Computed values

- InGa2N3 (indium gallium nitride) (I-4m2, no. 119), +1% uniaxial strain along [001]: PET-OMat-S (machine-learned potential) energy relative to the unstrained cell 0.589 meV/atom, uniaxial stress, positive in tension 1.439 GPa
- KScPBr (R3m, no. 160): DFT-PBE electron effective mass 1.43 m_e
- Na6NBi (P-6m2, no. 187): PET-MAD-S 1.6 (machine-learned potential) formation energy -0.01 eV/atom
- heazlewoodite-type trinickel diselenide, -0.5% biaxial strain in the (0001) plane: CHGNet 0.3.0 (machine-learned potential) (remark: without LO-TO splitting) highest zone-center phonon 199 cm-1
- Cs5RbCl6 (cesium rubidium chloride) (P-3m1, no. 164): SevenNet-0 (machine-learned potential) volume 42.4 Å³/atom
- w-BN (P63mc): DFT-PBE formation energy -1.16 eV/atom [experiment: formation enthalpy = -262 kJ/mol (w-BN (wurtzitic), 298 K, derived from measured w-BN to h-BN transformation enthalpy, differential scanning calorimetry)]
- CdZn5S4Se2 (P3m1): MS2 electron effective mass 0.16 m_e
- Zr5TaC4 (zirconium tantalum carbide) (P3m1, no. 156), at 4.5 GPa: DFT-r2SCAN volume 15.0 Å³/atom